DFT results

With r2SCAN's bands fitted to HSE06's (with spin-orbit coupling), we obtain for tetragonal Zn4Se3S (I-42m, no. 121) (temperature: 900, bands: hse06, carriers: electrons, doping: 19) an input bandgap (HSE06+SOC) of 2.56 eV. Calculations on CdAu2O4 (I41/amd) with HSE06 yield a lattice thermal conductivity along the a axis at room temperature from the Boltzmann transport equation with HSE06 of 19.54 W/(m·K), a bb component of the lattice thermal conductivity tensor at room temperature (BTE with HSE06 force constants) of 19.54 W/(m·K), a BTE-predicted c-direction phonon thermal conductivity κph at room temperature in HSE06 of 1.74 W/(m·K), a phonon mean free path at 50% cumulative lattice thermal conductivity at room temperature (BTE, HSE06) of 55.7 nm, an average lattice thermal conductivity without isotope scattering at room temperature from the Boltzmann transport equation using HSE06 of 13.66 W/(m·K) and a Γ_4ph/Γ_total of heat-carrying modes (300 K, BTE, HSE06) of 12.2 %. Calculations on Y4Pd3Al16 (P4/mmm) (wavelength: 633, thickness: 10) with PBEsol yield a volume-normalized absorption cross-section of a small spherical particle in water, averaged over λ = 400–700 nm of 10.6 μm² per μm³, a volume-normalized absorption cross-section of a small spherical particle in water, averaged over λ = 700–1350 nm of 3.8 μm² per μm³ and an imaginary part of the interband dielectric function averaged over 800–2500 nm of 35.6. With Boltzmann equation in r2SCAN, with Sr's mass set to 300, we obtain for orthorhombic SrNb2O4 (strontium niobium oxide) (Pbcm, no. 57) (temperature: 300, mass of: Sr, mass: 300.0) an average lattice thermal conductivity at room temperature (BTE, r2SCAN) with the atomic mass of one element changed of 22.50 W/(m·K), a lattice thermal conductivity along the most conductive direction at room temperature (BTE, r2SCAN, atomic mass of one element changed) of 31.07 W/(m·K), a lowest directional κL at room temperature (r2SCAN, phonon BTE, mass of one element altered) of 7.20 W/(m·K), a lattice thermal conductivity anisotropy κ_max/κ_min at room temperature with one element's mass changed (BTE, r2SCAN) of 4.31, an orientationally averaged lattice thermal conductivity κl at room temperature with monoisotopic elements and mass substitution on one species (Peierls–Boltzmann equation, r2SCAN) of 22.87 W/(m·K) and a mean relative phonon linewidth at room temperature (BTE, r2SCAN, one element's mass changed) of 0.65 %. With r²SCAN, we obtain for MoNi2Rh (Pmm2) a ρ(300 K) for 8 nm × 8 nm wire (r2SCAN, SOC-corrected where applicable) of 38.3 micro-ohm cm, a Drude momentum relaxation time of electrons at room temperature in r2SCAN, with any spin-orbit coupling correction included of 13.7 fs, a ρph(77 K) from Ziman's formula (r2SCAN, with any SOC correction) of 4.29 micro-ohm cm, a Drude plasma frequency from r2SCAN, SOC-corrected where applicable of 3.29 eV, a phonon-limited (1/ρ)(dρ/dT) at room temperature of 0.372 % per K and a r2SCAN electrical resistivity anisotropy ratio (max/min, including any SOC correction) of 1.50. Calculations on C49 hafnium digermanide with Meep, on r2SCAN yield a 365 nm extinction ratio as a wire-grid polarizer of 38.5 dB and a pass-axis transmittance of the wire grid at 365 nm of 64 %. Calculations on CsHoZnTe3 (Cmcm) with r²SCAN yield a lattice thermal conductivity along the a axis at room temperature from the Boltzmann transport equation with r2SCAN of 1.50 W/(m·K), a component of the lattice thermal conductivity tensor along b at room temperature (DFT-r2SCAN, BTE) of 0.35 W/(m·K), a c-axis κ_lat at room temperature from first-principles Boltzmann transport (r²SCAN) of 0.85 W/(m·K), a Λ at κ_cum/κL = 0.5 (r2SCAN phonon BTE, 300 K) of 12.2 nm, an isotope-pure κph at room temperature, averaged over directions (BTE, r2SCAN) of 0.91 W/(m·K) and a four-phonon contribution to the total scattering rate of heat-carrying phonons at room temperature (BTE, r2SCAN) of 14.3 %. With r2SCAN+rVV10, we obtain for the (101) surface of Sc2SbS (Pnma) a vacuum work function of 3.75 eV. With r2SCAN+rVV10, we obtain for the (001) surface plane of tetragonal Zr2CuSb3 (zirconium copper antimonide) (P-4m2, no. 115) a surface energy γ of 0.89 J/m^2. Calculations on the (130) surface plane of orthorhombic Tb-Ni-In compound TbNiIn2 (Cmcm, no. 63) (spin-paired calculation) with r2SCAN+rVV10 yield a surface energy γ of 1.31 J/m^2. Calculations on Hf5CuPb3 (P63/mcm) with r²SCAN yield a density of 13.77 g/cc, an energy relative to competing phases of -13 meV per atom, a crystal binding energy relative to isolated atoms of 5.08 eV/atom and an electronic density of states at the Fermi level N(EF) of 0.68 per eV per atom. With r²SCAN, we obtain for trigonal ScAl2Ge2 (scandium aluminum germanide) (P-3m1, no. 164) a calculated electronic band gap of 0.00 eV.